Calculated properties

## NbWRu6Si4 (I4/mmm)
MS0 results
density of electronic states g(E) within roughly 0.4 eV on either side of the Fermi level: 0.446 states/eV per atom
mixing enthalpy with respect to P4/mmm WRu3Si2 and P4/mmm NbRu3Si2: -2.513 meV/atom

## Hf4PtRh (P4/mmm)
r2SCAN results
room-temperature resistivity: 25 μΩ·cm